the reaction Ti(N(CH3)2)2Cl2* → Ti(N(CH3)2)Cl2* + N(CH3)2* on Si-terminated C54-TiSi2(111) precovered with 7.3 CH3 per nm² (in-plane cell area 1.36 nm²) was studied in rev-vdW-DF2 (remark: this method missed its lab check on clean surfaces' barriers; the surface itself rearranges; the layer rearranges into a lower form than its reference; an adsorbed state may be short-lived; the layer has a lower arrangement that the search missed; counts from the reactant's rearranged layer; the top may be too high, as its layer is in a higher form than the reactant's; may include a further rebuilding of the surface; a lower path, on which other bonds change too, may exist), where its activation barrier from the adsorbed reactant equals 3.22 eV.
the reaction Al(CH3)3* → Al(CH3)2* + CH3* on Al/Rh-terminated RhAl(110) precovered with 5.9 Cl per nm² (1.01 nm² cell) was studied in optB88-vdW//rev-vdW-DF2 (remark: the same calculation in rev-vdW-DF2 missed its lab check on clean surfaces' barriers; the layer rearranges into a higher form than its reference, and a lower one may exist), where its activation barrier from the adsorbed reactant equals 0.12 eV, its reverse activation barrier from the separately adsorbed products equals 0.53 eV and its energy of the transition state relative to the gas-phase reactant equals -0.74 eV.
Within rev-vdW-DF2, the loss of one O atom from adsorbed HCOOH to the Mo(110) surface, leaving CHOH* and O*, at a N(CH3)2 precoverage of 4.5 per nm² (in-plane cell area 1.12 nm²) (remark: this method missed its lab check on clean surfaces' barriers; the layer rearranges into a higher form than its reference, and a lower one may exist) is found to have an activation barrier from the adsorbed reactant of 0.31 eV, a reverse activation barrier from the separately adsorbed products of 1.79 eV and an energy of the transition state less that on the clean surface, both relative to the gas of 0.67 eV.
the reaction TiCpCl3* → Ti(cyclo[CCHCHCHCH])Cl3* + H* on Al-terminated Al3Ti(110) precovered with 5.0 C2H5 per nm² (1.4 nm² cell) was studied in r2SCAN+rVV10//rev-vdW-DF2 (remark: the same calculation in rev-vdW-DF2 missed its lab check on clean surfaces' barriers; the layer rearranges into a higher form than its reference, and a lower one may exist), where its activation barrier from the adsorbed reactant equals 2.29 eV and its energy of the transition state relative to the gas-phase reactant equals 1.79 eV.
the reaction Al(CH3)2Cl* → Al(CH3)Cl* + CH3* on Al/Co-terminated CoAl(110) precovered with 3.3 CH2CHCH2 per nm² (in-plane cell area 0.91 nm²) was studied in RPBE//rev-vdW-DF2 (remark: the barrier may be too high, as the path starts above the reactants' lowest state; the saddle has no imaginary mode on a rigid slab; the reactant is unbound in this method, so this means little), where its activation barrier from the adsorbed reactant equals 0.67 eV.
Within RPBE//rev-vdW-DF2, AlHI2* → AlI2* + H* on θ-CuAl2(101) (Al/Cu-terminated) is found to have an activation barrier from the adsorbed reactant of 0.17 eV and an energy of the transition state relative to the gas-phase reactant of -0.70 eV.
Within rev-vdW-DF2, H loss from Si3H8* to give SiH3SiHSiH3* and H* on the Si-terminated (112) facet of tetragonal-phase MoSi2 already carrying 8.1 Cl adatoms per nm² (in-plane cell area 1.24 nm²) (remark: this method missed its lab check on clean surfaces' barriers; the surface itself rearranges; the layer has a lower arrangement that the search missed; the layer rearranges into a higher form than its reference, and a lower one may exist; may include a further rebuilding of the surface) is found to have an activation barrier from the adsorbed reactant of 1.88 eV.
Within RPBE//rev-vdW-DF2, the elementary step cyclo[C(CHCH2)CHCHCHCH]* → cyclo[C(CHCH)CHCHCHCH]* + H* on the Rh(100) surface is found to have an activation barrier from the adsorbed reactant of 0.63 eV.
Within RPBE//rev-vdW-DF2, CHCCCHCCHO* dissociation to CHCCCHCCO* + H* at the (100) surface of iridium is found to have an activation barrier from the adsorbed reactant of 0.40 eV.
Within rev-vdW-DF2, the cleavage of Si(CH3)3(N(C(CH3)(NCH3))(CH3))* into N,N'-dimethylacetamidinate (Me-amd*) and Si(CH3)3* on Ni(111) (Me-amd: N,N'-dimethylacetamidinate) (remark: this method missed its lab check) is found to have an activation barrier from the adsorbed reactant of 0.91 eV and an energy of the transition state relative to the gas-phase reactant of -0.57 eV.
the reaction Zr(CH3O)(MeCp)(CH3)* → Zr(CH3O)(CH3)* + (MeCp)* on Si-terminated ZrSi2(021) (axes c < a < b) was studied in r2SCAN+rVV10//rev-vdW-DF2 (remark: the same calculation in rev-vdW-DF2 missed its lab check), where its activation barrier from the adsorbed reactant equals 2.19 eV.
the reaction Ni(CH3CH(CH2)CH3)Cl* → Ni(CH3C(CH2)CH3)Cl* + H* on Al-terminated NiAl(100) was studied in RPBE//rev-vdW-DF2 (remark: the barrier may be too low, as DFT didn't follow the whole path), where its activation barrier from the adsorbed reactant equals 0.38 eV.